According to HSE06 hybrid DFT, Co3PtN (Pm-3m) has a mean density of states in a window of roughly ±0.2 eV centred on EF of 0.211 states/eV per atom, a near-EF spin polarization of -51.34 %, a C11 of 103.7 GPa, a C12 of 137.1 GPa, a C44 of 66.11 GPa and a maximum local spin moment of 2.029 μB. At the DFT (PBEsol) level, PbSi3Ge4 (P3m1) shows a mean density of states in a window of roughly ±0.2 eV centred on EF of 0.158 states/eV per atom, an arithmetic mean of the Voigt and Reuss shear moduli of 33.34 GPa, an E_VRH of 85.56 GPa, a C11 of 111.4 GPa, a C12 of 49.93 GPa and a C13 of 34.92 GPa. At the DFT (PBEsol) level, CrIr3 (Pm-3m) shows a mean density of states in a window of roughly ±0.2 eV centred on EF of 0.711 states/eV per atom, a mean Fermi velocity ⟨vF⟩ of 5.639 10⁵ m/s, a near-EF spin polarization of 40.57 % and a maximum local spin moment of 1.637 μB. According to HISS, RuAl7 (Cmmm) has a mean density of states in a window of roughly ±0.2 eV centred on EF of 0.372 states/eV per atom.